Computed values

- Ge$_2$Si$_3$ (No. 8), neutral V$_{Ge}$ (next to 4 Ge), 30-atom supercell: GGA-PBEsol mean outward displacement of first-shell atoms from the defect site -0.349 angstrom, largest displacement magnitude among host-lattice atoms 0.402 angstrom
- ZrHf$_3$Se$_8$, sheet: GGA-PBEsol ionization energy 5.63 eV